DFT results

The reaction Al* + F* + CH4(g) → Al(CH3)* + HF(g) at a top Al atom (originally bonded to 2 O and 2 F) on amorphous-phase Al2O3, θ(F) = 7.2 nm⁻² (lateral cell area of 1.11 nm²) was studied in RPBE//r2SCAN+rVV10 (remark: not checked against measurements; one patch of a glass that a learned potential made; the surface is metastable, as it has a lower form), where its ligand uptake energy (negative = exothermic) equals 1.84 eV.

adsorbed CH3CH2CH3 on Mo(110) was studied in rev-vdW-DF2, where its C–C bond distance in the adsorbate equals 1.52 Å.

Within ωB97M-V//ωB97X-D3(BJ), the gas-phase protolysis NbI5 + HCl → NbClI4 + HI (remark: this method missed its lab check on transition metals' reaction enthalpies) is found to have an enthalpy change from reactants to products at 298 K of -14.1 kJ/mol, a ΔG_rxn (100 °C, 1 bar) of -17.8 kJ/mol, a ΔG_rxn (200 °C, 1 bar) of -19.2 kJ/mol, a ΔG_rxn (300 °C, 1 bar) of -20.7 kJ/mol and a ΔG_rxn (400 °C, 1 bar) of -22.2 kJ/mol.

a 3-layer stack of MoSe2 in AbA CaC AcA stacking (sites lettered from the bottom, anions in capitals) was studied in optB86b-vdW (remark: not checked against measurements), where its lattice constant (fixed at the monolayer value) equals 3.291 Å, its areal binding energy per interlayer interface equals 25.13 meV/Å², its potential step ΔV (upper minus lower vacuum) equals 52.1 mV and its out-of-plane 2D polarization (positive upward) equals 0.461 pC/m.

(dimethylamino)trimethylsilane adsorbed on clean TiC(100) (lateral cell area: 1.21 nm²) was studied in transition-state theory on r2SCAN+rVV10 (remark: not checked against measurements), where its Arrhenius activation energy of molecular desorption at 250 °C equals 0.99 eV, its log10 A (s⁻¹), molecular desorption, 250 °C equals 19.1, its log10 of the rate constant for non-dissociative desorption in s⁻¹ at 150 °C equals 7.3, its log10 of the rate constant for non-dissociative desorption in s⁻¹ at 250 °C equals 9.6, its log10 of the rate constant for non-dissociative desorption in s⁻¹ at 350 °C equals 11.1 and its log10 of the rate constant for non-dissociative desorption in s⁻¹ at 450 °C equals 12.2.

the process ReF(g) + e⁻ → Re⁺(g) + F(g) + 2e⁻ was studied in CCSD(T)//ωB97X-D3(BJ) (remark: not checked against measurements; includes a large, rough spin-orbit shift; a ground state's spin is unsure), where its thermodynamic threshold (T = 0 K) equals 12.02 eV.

An O atom (bonded to 2 In and 1 Ga at 1.87 to 2.13 Å) in underdense amorphous InGaZnO4 of density 5.24 g/cm³ (non-defective cell, melt-quench realization 2) was studied in r2SCAN with semicore states (remark: such values missed their lab check; a learned potential made the glass), where its NQCC C_Q for ¹⁷O equals 5.34 MHz.

The reaction aniline → NHPh* + H* (by N-H scission, opening one of the surface's Si-Si bonds) on Si(100)-(2×1) with two H per dimer, one on each dimer atom (surface cell area 1.18 nm², p = 10 Pa) was studied in transition-state theory on ωB97M-V//r2SCAN+rVV10 (remark: r2SCAN+rVV10 missed its lab check on sticking probabilities; the saddle covers only part of the step), where its Arrhenius activation energy at 250 °C, relative to the adsorbed state equals 1.05 eV, its log10[k(250 °C)/s⁻¹] for the adsorbed precursor state reacting equals 1.1, its log10(k_−1/s⁻¹) for the reverse step at 250 °C equals -1.6 and its log10 of the one-way (forward) rate per site in s⁻¹ at 250 °C, with no reverse reaction equals -7.3.

SiHMe3 adsorbed on dried amorphous SiO2, with strained, exposed Si and 1.4 free OH per nm² (molecular adsorption, coverage 0.69 nm⁻²) was studied in rev-vdW-DF2//r2SCAN+rVV10 (remark: the same calculation in r2SCAN+rVV10 missed its lab check; one small patch, and a learned potential made the glass; the surface is metastable, as it has a lower form; at best metastable, as a reacted form is lower in r2SCAN+rVV10), where its ΔE_ads (negative means binding) equals -0.55 eV.

the cleavage of adsorbed SiI3 into adsorbed SiI2 and one I adatom on the Si-terminated (021) face of TiSi2 in the C49 structure (lattice constants ordered a < c < b) was studied in harmonic transition-state theory on optB88-vdW//rev-vdW-DF2 (remark: the same calculation in rev-vdW-DF2 missed its lab check on barriers; an adsorbate has partly split; the surface itself rearranges; DFT didn't follow the whole path; the saddle is mainly another motion than the bond's breaking), where its log10(k_rev/s⁻¹) at 300 °C, per site at unit coverages equals 6.5.

Within RPBE + transition-state theory with r2SCAN vibrations, the point defect Al_{i} in Al6Re [Cmcm, orthorhombic] (remark: the same calculation in r2SCAN missed its lab check on diffusion in compounds) is found to have a log10 of the defect diffusion coefficient along the b axis in cm²/s at 300 °C of -7.1.

Within rev-vdW-DF2, brookite (titanium dioxide) (remark: not checked against measurements) is found to have a heat of formation at 298 K from solid titanium and O2 gas at 1 bar, with harmonic phonons of -3.199 eV atom⁻¹.

Within ωB97M-V//ωB97X-D3(BJ), the dissociation of gaseous BiOCl⁺ into BiCl and O⁺ (remark: not checked against measurements) is found to have a reaction energy for dissociation at 0 K of 7.55 eV.

the gas-phase reaction [InMe2(NEtMe)]2 → 2 InMe2(NEtMe) was studied in r2SCAN-D4//PBE0-D3(BJ) (remark: not checked against measurements), where its ΔH_298K of dissociation equals 200.0 kJ/mol.

the gas-phase reaction e + RhF(CO)3 → CO⁺ + RhF(CO)2 + 2e was studied in CCSD(T)//ωB97X-D3(BJ) (remark: not checked against measurements), where its thermodynamic threshold (T = 0 K) equals 15.24 eV.

the surface reaction HCHO* → HCO* + H* on the Si-terminated MnP-type RhSi(011) surface (axes b < a < c) was studied in harmonic transition-state theory on rev-vdW-DF2 (remark: this method missed its lab check on barriers), where its log10 of the forward rate constant in s⁻¹ at 200 °C equals 4.1, its log10 of the forward rate constant in s⁻¹ at 300 °C equals 5.6, its log10 of the forward rate constant in s⁻¹ at 400 °C equals 6.7, its log10(k_rev/s⁻¹) at 300 °C, per site at unit coverages equals 8.4 and its log10 of the reactive sticking coefficient at 300 °C equals 0.0.

Within LAK on r2SCAN geometries, an In atom (bonded to 5 O; 2.90 Å from the defect) at interstitial H (charge -1; as H on metal; nearest metals Ga at 1.5 Å, In at 2.3 Å, In at 2.9 Å, In at 3.1 Å and In at 3.3 Å) in amorphous In-Ga-Zn-O (In:Ga:Zn = 2:1:1) (remark: such values missed their lab check, which had only other elements; a learned potential made the glass; usually not the lowest form at this charge; includes a lasting rearrangement of the glass) is found to have a ¹¹⁵In NQCC (C_Q) of 215 MHz.

Within r2SCAN-D4/SMD//B3LYP-D4, the aqueous cleavage of the Si-N bond of Si(SiH3)(NH2)2-NHSiH3 (a cluster model of silicon-rich nitride) by water (3 further explicit waters, in pure water, associative path) (remark: this method missed its lab check) is found to have a G_rel of the 4th TS (Si–N bond-breaking step, 25 °C, separated reactants as reference) of 8.5 kJ/mol and a relative free energy of the product complex (PC) at 25 °C, with the sum of the isolated reactants set to zero of -43.3 kJ/mol.

O3 on the fluorinated (001) surface of monoclinic HfO2 carrying 7.6 bridging F atoms per nm² (molecular adsorption, coverage 0.95 nm⁻²) was studied in HSE06-D3//r2SCAN+rVV10 (remark: not checked against measurements; one of several forms of this termination; the surface is metastable, as it has a lower form), where its ΔE_ads (negative means binding) equals -0.46 eV.

gaseous Nb2Br10 in the saturated vapor over solid Nb2Br10 (molecular solid crystallizing in P-1, primitive cell containing 1 formula unit) was studied in r2SCAN-D4//rev-vdW-DF2 (remark: the same calculation in rev-vdW-DF2 missed its lab check on differences between like compounds; melting and decomposition are ignored), where its mole fraction in the saturated vapor at a total pressure of 1 Torr equals 8.4e-06.

Within PBE0-D3(BJ)/SMD//B3LYP-D4, the aqueous cleavage of the Si-O bond of Si(OSiH3)(OH)2-OSiH3 (a cluster model of SiO2) by HF (6 further explicit waters, etchant at 1 mol/L, associative path) (remark: this method missed its lab check; in ωB97M-V/SMD it lies below a neighboring minimum, so is no barrier from that side) is found to have a ΔG(TS3, Si–O cleavage) vs. separated reactants at 25 °C of 46.1 kJ/mol.

the aqueous cleavage of the Si-O bond of Si(CH(CH3)2)(OH)2-OSiH3 (a cluster model of a low-k film or a silane's monolayer) by water (3 further explicit waters, in pure water, associative path) was studied in ωB97M-V/C-PCM//B3LYP-D4 (remark: this method missed its lab check), where its ΔG(separated reactants → reactant complex) at 25 °C equals 10.1 kJ/mol, its relative Gibbs energy of the intermediate adduct (25 °C, separated reactants taken as zero) equals 117.4 kJ/mol and its relative free energy of the product complex (PC) at 25 °C, with the sum of the isolated reactants set to zero equals 35.5 kJ/mol.

Within r²SCAN, a Si3≡Si• dangling bond near the HfSiO4/Si(001) interface (0.7 Å beneath the top (001) surface of Si in contact with HfSiO4, interface 1) (remark: one site in one model; the same calculation in HSE06 failed its lab check) is found to have an Et − Ev (0/-1), Si of 0.67 eV.

Within LAK on r2SCAN geometries, a Zn atom (bonded to 5 O at 1.92 to 2.16 Å) in amorphous In-Ga-Zn-O (In:Ga:Zn = 4:1:1) (non-defective cell, melt-quench realization 2) (remark: such values missed their lab check; a learned potential made the glass) is found to have a ⁶⁷Zn quadrupolar coupling constant C_Q of -19.4 MHz.